Computed values

Cs2CaCdI6, (10-10) film, about 7 Å thick; TASK; electron affinity 1.85 eV
PtSnTa2Se8 (P3m1), v_Se[0] (site 7 of 8), 36-atom supercell, referenced to the pure elements; DFT-r2SCAN (remark: doubtful: it includes the strain energy of another functional's geometry); formation energy 2.59 eV
(110)-oriented Ti3Ru2 surface (P4/mmm), 6.5 Å slab; DFT-r2SCAN; mean distance to the nearest neighbour 2.587 Å; distance between the film's outermost nuclei 4.352 Å; shortest distance between two atoms 2.525 Å
Au2BrI, two-dimensional crystal; rMS-RPBEl (remark: doubtful); electron affinity 2.71 eV
NaHClBr (Cm), S substituting for Br, 1 in 9; RS-DDH (remark: doubtful); computed widest gap near the Fermi level 4.195 eV
Nb6NiCu (I4/mmm), (100) surface, 11.6 Å film; HISS; work function 4.38 eV
Cu2MoSe4 (I-42m), two-dimensional crystal, 2 layers thick; optB86b-vdW; electron affinity 4.43 eV
V11Mo (Immm); DFT-PBEsol; volume 13.1 Å³ per atom
(100)-oriented Mg4ZnSe5 surface (I-4m2), 6.2 Å slab; DFT-HSE06; electron affinity 3.16 eV
(110)-oriented Co4AgAl5 surface (P4/mmm), 8.0 Å slab; DFT-PBEsol; surface energy 2.09 J/m²
LaZn2Al2 (I4/mmm), Zn_La[0], 25-atom supercell, referenced to the pure elements; PET-OMat-S (machine-learned potential); formation energy 3.45 eV
Hf5NbN6 (P-6m2), H_i[0], 48-atom supercell, referenced to the pure elements; DFT-HSE06 (remark: doubtful: it includes the strain energy of another functional's geometry); formation energy 0.26 eV
CsTcCl6 (R-3m); DFT-PBEsol; density of states within about 0.4 eV of the Fermi level 0.865 states/eV per atom
CsAg3Se2 (C2/m), (100) surface, 7.6 Å film; DFT-HSE06; computed smallest direct gap 1.334 eV
Hf2ZrS4Se2, Zr-site vanadium in a sheet, 1 out of 4; r²SCAN+rVV10; net spin moment of the cell 1 μB; largest spin moment on one atom 1.078 μB
Zr2ZnIn (I4/mmm); r²SCAN+SOC; density of states within about 0.2 eV of the Fermi level 0.713 states/eV per atom; mean Fermi velocity 4.254 10⁵ m/s
Pt6Ag2Zn (Fmmm); DFT-r2SCAN; volume 15.4 Å³ per atom
ZrCuGaGe (P4/nmm), neutral Ge vacancy, 32-atom cell; HSE12; density of states within about 0.4 eV of the Fermi level 0.406 states/eV per atom
LaCu4In (F-43m), Sr substituting for La, 1 in 4; optPBE-vdW; substitution energy 0.71 eV
SrY2Te4 (Cmcm); DFT-r2SCAN; volume 34.8 Å³ per atom
CuIn5S4Se4 (P-42m), neutral S-on-Se antisite, 28-atom cell; DFT-HSE06; computed widest gap near the Fermi level 1.377 eV; computed gap between filled and empty levels 1.377 eV [expt.: CuIn5S4Se4 (phase not stated): band gap 1.3 eV (film, spray pyrolysis)]
SnGeSSe (P21/m), two-dimensional crystal, 1L; rev-vdW-DF2; electron affinity 3.94 eV
SrZnSb2 (I4/mmm), (100) surface, 4.4 Å film; DFT-PBEsol; surface energy 0.55 J/m²
K2AuIBr4 (C2/m); r²SCAN+rVV10 (remark: doubtful); mean electron effective mass 0.18 electron masses